{"formula": "Co at the Σ = 9 (221)[1-10] symmetric tilt grain boundary in fcc Cu", "case": "replacing Cu, 1.3 solute atoms per nm²", "xc": "LDA", "remark": "the solute's site lies off the boundary plane", "magnetic moment of the Co solute [μB]": 1.01}
{"formula": "Co substituting for Al at the Σ3 (112)[1-10] symmetric tilt grain boundary in CsCl-type NiAl", "case": "1.24 solute atoms per nm²", "xc": "LDA", "magnetic moment of the Co solute [μB]": 1.06}